Formula  Space group  Theory  Remark  ΔE_mix vs. P63mc MgTe and P63mc MgS [meV/atom]
Mg6Te5S  P31m  TPSS  doubtful: it includes the strain energy of another functional's geometry  14.56